| Formula | Symmetry | System | Method | Remark | Formation energy [eV per atom] |
|---|---|---|---|---|---|
| Ta2CuAgS4 | P3m1 | 2 + 2 superlattice | GGA-PBE | - | -0.74 |
| MnP-type palladium monogermanide | Pnma | - | rSCAN | doubtful: it includes the strain energy of another functional's geometry | -0.42 |
| Al3Ga3As2Sb4 | Pm | 1 + 1 superlattice | GGA-PBE | - | -0.21 |
| TiWCo4Al2 | P4/mmm | (2+2) SL | PW91 | doubtful: it includes the strain energy of another functional's geometry | -0.32 |
| KSnSb | P63mc | - | r²SCAN | - | -0.43 |
| Ta2MoWCN | Pm | (1+1) SL | r²SCAN | - | -0.48 |
| AgAlTe2 | P3m1 | - | GGA-PBEsol | - | -0.18 |
| Ti2Ta2CN | Cmmm | (1+1) SL | WC | doubtful: it includes the strain energy of another functional's geometry | -0.91 |
| ordered Al0.5Ga0.5Sb | P3m1 | - | GGA-PBE | doubtful: it includes the strain energy of another functional's geometry | -0.14 |
| TiWSe4 | P-6m2 | - | rev-vdW-DF2 | - | -0.77 |
| Fe2Co2PdPtNi2 | Pmmm | (1+1) SL | PET-OMat-S (machine-learned potential) | - | -0.09 |
| ordered Mg0.5Zn0.5Se | Pca21 | (2+2) SL | BLYP+D3 | - | -1.15 |